Formula  Symmetry  Case  experiment  Functional  Result
Mo₂N  R-3m, no. 166  -  Mo2N (cubic, Fm-3m): density = 9.46 g/cm³ (298 K)  GGA-PBEsol  cell parameter a 2.875 Å; c lattice constant 14.79 Å; D_calc 9.687 g/cm^3; average nearest-neighbour interatomic distance 2.129 Å; closest atom–atom distance 2.129 Å
Sn3ZnO4  Amm2  -  -  PBE+D3(BJ)  cell parameter a 3.970 Å; unit-cell parameter b 7.454 Å; c lattice constant 9.420 Å; D_calc 5.784 g/cm^3; average nearest-neighbour interatomic distance 2.114 Å; mean layer spacing 4.710 Å
CuInSe₂  Pmn2₁, no. 31  -  CuInSe2 (I-42d): density = 5.75 g/cm³  GGA-PBE  cell parameter a 4.192 Å; unit-cell parameter b 8.368 Å; c lattice constant 5.843 Å; D_calc 5.449 g/cm^3; average nearest-neighbour interatomic distance 2.489 Å; closest atom–atom distance 2.428 Å
CoSi₂  R-3m, no. 166  ε_biaxial = -1%, strain plane (111)  -  GGA-PBEsol  cell parameter a 3.719 Å; c lattice constant 9.279 Å